formula	symmetry	method	remark	formation energy [eV/atom]
Li<sub>2</sub>CdGeSe<sub>3</sub>Te	Cm	MACE-MPA-0 (machine-learned potential)	-	-0.7
ordered TlAlSe<sub>1.5</sub>Te<sub>0.5</sub>	Pm	r²SCAN+D3(BJ)	doubtful: it includes the strain energy of another functional's geometry	-0.6